First-principles data

Within PET-OMat-S (machine-learned potential), Ti$_{4}$Mn$_{2}$Rh$_{4}$Au$_{2}$Al$_{3}$Ga (Fmm2, orthorhombic) is found to have a G$_{H}$ of 67.38 GPa, a Young's modulus E in the Hill approximation of 179.0 GPa, a frequency of the highest optical mode at Γ in the computed cell of 353.9 1/cm, an E$_{mix}$ (ref. Ti$_{2}$MnRh$_{2}$AuGa$_{2}$ and Ti$_{2}$MnRh$_{2}$AuAl$_{2}$, both P-4m2) of -0.263 meV atom⁻¹, a Poisson's ratio (Hill) of 0.328 and an aggregate compressional wave velocity V$_{P}$ of 5.397 km s⁻¹.

Hg$_{3}$Zn$_{2}$Te$_{5}$ (C2, monoclinic) was studied in SevenNet-l3i5 (machine-learned potential), where its G$_{H}$ equals 14.60 GPa, its Young's modulus E in the Hill approximation equals 38.78 GPa, its Poisson's ratio (Hill) equals 0.328, its aggregate compressional wave velocity V$_{P}$ equals 2.911 km s⁻¹, its transverse elastic wave velocity in the polycrystal equals 1.471 km s⁻¹ and its Debye temperature derived from elastic moduli equals 151.9 K.

Within DFT-r2SCAN, BaPd$_{2}$Zn$_{2}$ (Fmmm, orthorhombic) (remark: doubtful: the cells may differ in a second way, such as a distortion that only some of them made, so their differences needn't come from the stated change) is found to have a G$_{H}$ of 20.15 GPa and a Young's modulus E in the Hill approximation of 54.53 GPa.

Within MACE-MPA-0 (machine-learned potential), ZrSe$_{2}$ (zirconium diselenide) (C2/m, monoclinic) is found to have a G$_{H}$ of 28.46 GPa, a Young's modulus E in the Hill approximation of 71.99 GPa, a Poisson's ratio (Hill) of 0.265, an aggregate compressional wave velocity V$_{P}$ of 3.775 km s⁻¹, a transverse elastic wave velocity in the polycrystal of 2.135 km s⁻¹ and a Debye temperature derived from elastic moduli of 251.9 K.

CaVAs2O8 (C2/m) was studied in MACE-MPA-0 (machine-learned potential), where its G$_{H}$ equals 39.54 GPa, its Young's modulus E in the Hill approximation equals 97.75 GPa, its Poisson's ratio (Hill) equals 0.236, its aggregate compressional wave velocity V$_{P}$ equals 5.508 km s⁻¹, its transverse elastic wave velocity in the polycrystal equals 3.238 km s⁻¹ and its Debye temperature derived from elastic moduli equals 448.4 K.

Ca4In2O (I41/amd) was studied in SevenNet-0 (machine-learned potential) (remark: doubtful: it relaxed to a cell whose proportions differ from the given one's by over 8%), where its G$_{H}$ equals 19.94 GPa, its Young's modulus E in the Hill approximation equals 51.65 GPa, its elastic tensor component C$_{11}$ equals 75.63 GPa, its elastic tensor component C$_{12}$ equals 39.31 GPa, its elastic tensor component C$_{13}$ equals 27.48 GPa and its elastic tensor component C$_{33}$ equals 50.59 GPa.

Within SevenNet-l3i5 (machine-learned potential), Zr$_{2}$Co$_{2}$Al (Immm, orthorhombic) is found to have a G$_{H}$ of 22.32 GPa, a Young's modulus E in the Hill approximation of 63.39 GPa, a Poisson's ratio (Hill) of 0.420, an aggregate compressional wave velocity V$_{P}$ of 4.914 km s⁻¹, a transverse elastic wave velocity in the polycrystal of 1.824 km s⁻¹ and a Debye temperature derived from elastic moduli of 243.6 K.

TlGeSbBr$_{6}$ (P312, trigonal) was studied in PET-OMat-S (machine-learned potential), where its G$_{H}$ equals 4.82 GPa, its Young's modulus E in the Hill approximation equals 12.85 GPa, its elastic tensor component C$_{11}$ equals 23.68 GPa, its elastic tensor component C$_{12}$ equals 13.33 GPa, its elastic tensor component C$_{13}$ equals 8.90 GPa and its elastic tensor component C$_{33}$ equals 13.15 GPa.

Within SevenNet-l3i5 (machine-learned potential), SnNi2S3 (P-3m1) is found to have a G$_{H}$ of 15.05 GPa, a Young's modulus E in the Hill approximation of 41.46 GPa, an elastic tensor component C$_{11}$ of 85.33 GPa, an elastic tensor component C$_{12}$ of 62.35 GPa, an elastic tensor component C$_{13}$ of 41.99 GPa and an elastic tensor component C$_{33}$ of 63.29 GPa.

Within DFT-HSE06, Rb$_{2}$MgCrH$_{6}$ (P-3m1, trigonal) is found to have a G$_{H}$ of 11.82 GPa, a Young's modulus E in the Hill approximation of 29.64 GPa, an elastic tensor component C$_{11}$ of 34.16 GPa, an elastic tensor component C$_{12}$ of 11.24 GPa, an elastic tensor component C$_{13}$ of -0.46 GPa and an elastic tensor component C$_{33}$ of 104.9 GPa.

Within MACE-MPA-0 (machine-learned potential), MgZn4O5 (R3m) is found to have a G$_{H}$ of 43.23 GPa, a Young's modulus E in the Hill approximation of 116.5 GPa, an elastic tensor component C$_{11}$ of 202.6 GPa, an elastic tensor component C$_{12}$ of 97.63 GPa, an elastic tensor component C$_{13}$ of 81.87 GPa and an elastic tensor component C$_{33}$ of 214.8 GPa.

Within DFT-PBEsol, YCsSe$_{2}$ (R-3m, rhombohedral) is found to have a G$_{H}$ of 23.19 GPa, a Young's modulus E in the Hill approximation of 57.97 GPa, an elastic tensor component C$_{11}$ of 69.08 GPa, an elastic tensor component C$_{12}$ of 19.46 GPa, an elastic tensor component C$_{13}$ of 23.56 GPa and an elastic tensor component C$_{33}$ of 77.18 GPa.